DFT results

| crystal | case | functional | remark | result |
|---|---|---|---|---|
| hydroxylated (101) face of α-cristobalite SiO₂ with 4.9 OH nm⁻² present as single silanols | band of the O-H stretch of OH bonded to Hf (2 modes per cell) at the reacting site before the step O-Hf(NEtMe)(OH)2* + H2O → O-Hf(OH)3* + HNEtMe (earlier: Hf(NEtMe)4 binds at O-H and loses NEtMe as HNEtMe, then H2O replaces the grafted group's NEtMe with OH, releasing HNEtMe (twice)), simulation cell of 1.6 nm² | rev-vdW-DF2 | - | average bond length for the stretching mode 0.970 angstrom |
| ruthenium(0001) carrying a quarter monolayer of oxygen in hcp hollows, (2×2) | band of the symmetric C-H stretch of CH3 bonded to N (one mode per cell) at the reacting site after the step SiMe3(NMe2) → SiMe3* + NMe2*, simulation cell of 1.0 nm² | r²SCAN+rVV10 | the product may have lower forms | average bond length for the stretching mode 1.097 angstrom; longitudinal Cartesian force constant between the bonded atoms 28.5 eV/Å² |
| clean α-Al₂O₃(0001) surface | band of the antisymmetric C-H stretch of CH3 bonded to Si (5 modes per cell) at the reacting site after the step SiMe3Cl → SiMe3* + Cl*, simulation cell of 1.4 nm² | DFT (PBEsol) | other bonds also changed, which the equation doesn't show; the product may have lower forms | average bond length for the stretching mode 1.103 angstrom |
| hydroxylated monoclinic HfO₂(1̄11) slab carrying 2.3 bridging and 2.3 terminal OH groups per square nanometer | band of the symmetric Hf-O stretch of OH bonded to two Hf (mixed with the bend of OH bonded to two Hf; Hf-O stretch of OH bonded to two Hf; 2 modes per cell) at the reacting site after the step O-H* + HfCl4 → O-HfCl3* + HCl, simulation cell of 1.3 nm² | DFT (PBEsol) | the product may have lower forms | average bond length for the stretching mode 2.104 angstrom |
| otherwise H-covered Si(001)-2×1 | band of the antisymmetric Si-C stretch of C bonded to four Si (mixed with the rock of SiH2 bonded to C and Cl; the higher in wavenumber of 2 such; one mode per cell) at the reacting site after the step SiH2Cl2(g) → SiH2Cl* + Cl* (at the two atoms of one dimer (bare Si and bare C)), 2.4 nm² cell | r²SCAN+rVV10 | the product may have lower forms | average bond length for the stretching mode 1.990 angstrom; longitudinal Cartesian force constant between the bonded atoms 6.0 eV/Å²; contribution of the assigned motion to the band 50 % |
| amorphous Si₃N₄ with surface NH₂ (4.3 nm⁻²) and NH (4.3 nm⁻²) | band of the Si-N stretch of NH2 bonded to Si (2 modes per cell) at the reacting site after the step N-H* + Hf(NMe2)4 → N-Hf(NMe2)3* + HNMe2, simulation cell of 1.2 nm² | rev-vdW-DF2 | one small patch, and a learned potential made the glass; the product may have lower forms | average bond length for the stretching mode 1.736 angstrom |
| NH₂/H-terminated GaN(101̄0) (one NH₂ on each surface Ga, one H on each surface N) | band of the Ga-N stretch of NH2 bonded to Ga (2 modes per cell) at the reacting site after the step N-H* + HfCl4 → N-HfCl3* + HCl, simulation cell of 1.0 nm² | rev-vdW-DF2 | the product may have lower forms | average bond length for the stretching mode 1.888 angstrom |
| bare Mo(110) surface | band of the antisymmetric Mo-N stretch of N bonded to two C and two Mo (mixed with the skeletal bend at N bonded to two C and two Mo; one mode per cell) at the reacting site before the step NMe2* → NMe* + CH3* (earlier: NMe2 is adsorbed alone), simulation cell of 1.1 nm² | DFT (PBEsol) | - | average bond length for the stretching mode 2.185 angstrom |
| amorphous InGaZnO4 with 6.9 OH per nm² | band of the O-H stretch of OH bonded to Ga and In (one mode per cell) at the reacting site after the step O-HfCl3* + H2O → O-HfCl2(OH)* + HCl (earlier: HfCl4 binds at O-H and loses Cl as HCl), 1.2 nm² cell | rev-vdW-DF2 | one small patch, and a learned potential made the glass; other bonds also changed, which the equation doesn't show; the product may have lower forms | average bond length for the stretching mode 0.978 angstrom |
| otherwise H-terminated Ge(001)-2×1 | band of the antisymmetric Ge-H stretch of GeH3 bonded to Ge (4 modes per cell) at the reacting site after the step Ge2H6(g) → GeH3* + GeH3* (at the two atoms of one dimer (bare Ge and bare Ge)), simulation cell of 2.6 nm² | DFT (PBEsol) | the product may have lower forms | average bond length for the stretching mode 1.537 angstrom |
| bare Ir(111) surface | band of the C-C stretch of CH3 bonded to C (2 modes per cell) at the reacting site after the step ZnEt2 → ZnEt* + Et*, simulation cell of 1.0 nm² | DFT (PBEsol) | the product may have lower forms | average bond length for the stretching mode 1.515 angstrom |
| bare MgO(100) | band of the C-H stretch of CH3 bonded to N (the highest in wavenumber of 3 such; 2 modes per cell) at the reacting site after the step SiMe3(NMe2) → SiMe3* + NMe2*, simulation cell of 1.4 nm² | r²SCAN+rVV10 | the product may have lower forms | average bond length for the stretching mode 1.096 angstrom; longitudinal Cartesian force constant between the bonded atoms 28.2 eV/Å² |
| bare W(110) surface | band of the antisymmetric C-H stretch of CH2 bonded to C and S (mixed with the antisymmetric C-H stretch of CH3 bonded to C; one mode per cell) at the reacting site after the step EtSH → SEt* + H* (EtSH dissociates at a bond to H), simulation cell of 1.1 nm² | DFT (PBEsol) | the product may have lower forms | average bond length for the stretching mode 1.103 angstrom |